PtAlSn (F-43m), (111) surface
functional: PBEsol
surface energy: 1.05 J/m2

ordered Sn0.1Ge0.4Si0.5(321) slab (I-4)
functional: r2SCAN
remark: may be polar
surface energy: 1.30 J/m2

GeI2 (P63/m), (10-10) surface
functional: r2SCAN+rVV10
surface energy: 0.05 J/m2

Ni5B3 (I4/mcm), (114) surface, no spin
functional: r2SCAN
surface energy: 2.31 J/m2

ZrTi2N(021) slab (Cmmm)
functional: r2SCAN
surface energy: 2.26 J/m2

CaCO3(11-20) slab (R3m)
functional: r2SCAN
surface energy: 0.50 J/m2
experiment: CaCO3 (R-3c): surface energy 0.23 J/m² (experimental)

Mg3In28CrN32 (P1), (010) surface, no spin
functional: r2SCAN
surface energy: 1.32 J/m2

Ca2Ta2O7 (Fd-3m), (331) surface
functional: r2SCAN
remark: may be polar
surface energy: 1.58 J/m2

LiReO2F4(112) slab (P-421m)
functional: r2SCAN+rVV10
surface energy: 0.26 J/m2

ordered In0.875Al0.125As(11-20) slab (P3m1)
functional: r2SCAN+rVV10
surface energy: 0.66 J/m2

Nb2Ru3Ge2 (R3m), (11-20) surface
functional: r2SCAN
surface energy: 2.22 J/m2

Cu4ZnGa2GeS8(001) slab (P-42m)
functional: r2SCAN+rVV10
surface energy: 0.65 J/m2

Ti3Mo2SiC4(10-11) slab (P63/mmc)
functional: r2SCAN
surface energy: 2.28 J/m2

Hf5Si3N (P63/mcm), (0001) surface
functional: PBEsol
surface energy: 2.34 J/m2

Cs2AuH2(001) slab (I4/mmm)
functional: r2SCAN+rVV10
surface energy: 0.15 J/m2

Y5Ni10Al2(11-2) slab (Cm), nonmagnetic calculation
functional: r2SCAN
surface energy: 1.62 J/m2